Computed values

Compound & System & Functional & Remark & Mean Born effective charge of Ba along a [e] & Mean Born effective charge of Ba along b [e] & Mean Born effective charge of Ba along c [e] & Mean Born effective charge of Y along a [e] & Mean Born effective charge of Y along b [e] & Mean Born effective charge of Y along c [e] \\
\hline
perovskite BaTiO3 with 4 Ba replaced by Y and 4 Ti by Al in a supercell of 8 formula units & one quasi-random cell, stress-free, space group P1, pseudocubic axes a ≤ b ≤ c & PBEsol on r2SCAN+rVV10 geometries & not checked against measurements & 2.87 & 2.82 & 2.96 & 4.10 & 4.08 & 3.73 \\